Simulation summary

Calculations on a neutral nitrogen vacancy in Hf3CN2 (space group P-3m1, no. 164) (24-atom cell, from the pure elements) with PBEsol (remark: doubtful) yield a defect formation energy of 3.7 eV.
Calculations on a neutral Ge-on-Si antisite (6-fold site) in GeSi5N8 (space group R-3m) (28-atom cell, from the pure elements) with PBE yield a defect formation energy of 2.8 eV.
Calculations on a neutral tin vacancy in ordered Sn0.25Ge0.75Te (space group Cm, no. 8) (32-atom cell, from the pure elements) with PBE (remark: doubtful: it includes the strain energy of another functional's geometry) yield a defect formation energy of 0.3 eV.
With PBE, we obtain for neutral interstitial zirconium in ordered Hf0.25Zr0.75O2 (space group Pmm2, no. 25) (24-atom cell, from the pure elements) (remark: doubtful: it includes the strain energy of another functional's geometry) a defect formation energy of 3.3 eV.
Calculations on neutral interstitial hydrogen in In6Al (space group C2/m, no. 12) (35-atom cell, Al-rich) with PET-OMAD-S (machine-learned potential) yield a defect formation energy of 0.9 eV.
With PBE+D3(BJ), we obtain for a neutral Cu interstitial in rock-salt RbI (space group Fm-3m) (32-atom cell, I-rich) (remark: doubtful: it includes the strain energy of another functional's geometry) a defect formation energy of 3.3 eV.
With PBE, we obtain for a neutral O vacancy (site 2 of 2) in GaAl3O6 (space group R3) (40-atom cell, from the pure elements) a defect formation energy of 6.4 eV.
Calculations on a neutral molybdenum antisite on the zirconium site in ZrMoN2 (space group P-6m2, no. 187) (32-atom cell, from the pure elements) with PBE (remark: doubtful: it includes the strain energy of another functional's geometry) yield a defect formation energy of 2.9 eV.
With PET-OMAD-S (machine-learned potential), we obtain for a neutral Ge vacancy (site 2 of 2) in Sn3CGe2 (space group P3m1) (24-atom cell, from the pure elements) a defect formation energy of 0.8 eV.
With PBEsol, we obtain for a neutral rhenium vacancy in ordered NaReAs0.5P0.5 (space group P4mm, no. 99) (under +3% of biaxial strain in the (001) plane, 24-atom cell, from the pure elements) (remark: doubtful: it includes the strain energy of another functional's geometry) a defect formation energy of -0.2 eV.
Calculations on a neutral H interstitial in Ti2CN (space group R-3m) (28-atom cell, from the pure elements) with PBEsol yield a defect formation energy of 1.4 eV.
With PBEsol, we obtain for a neutral Cu vacancy in Ti2CuAl (space group Cmmm) (32-atom cell, from the pure elements) a defect formation energy of 2.1 eV.
With LDA, we obtain for a neutral Ge interstitial in antifluorite Mg2Ge (space group Fm-3m) (24-atom cell, Mg-rich) (remark: doubtful) a defect formation energy of 2.5 eV.
Calculations on a neutral barium vacancy in dibarium nitride (space group R-3m, no. 166) (36-atom cell, Ba-rich) with PBE (remark: doubtful: it includes the strain energy of another functional's geometry) yield a defect formation energy of 0.7 eV.
Calculations on a neutral tellurium vacancy in WSTe (space group P-3m1, no. 164) (under -2.25% of biaxial strain in the (0001) plane (on the ordered crystal's own axes), 24-atom cell, from the pure elements) with PBEsol (remark: doubtful: it includes the strain energy of another functional's geometry) yield a defect formation energy of 1.5 eV.
With AM05, we obtain for a neutral germanium vacancy (site 15 of 15) in ordered Ge0.9375Si0.0625 (space group Pm, no. 6) (32-atom cell, Si-rich) (remark: doubtful: it includes the strain energy of another functional's geometry) a defect formation energy of 2.0 eV.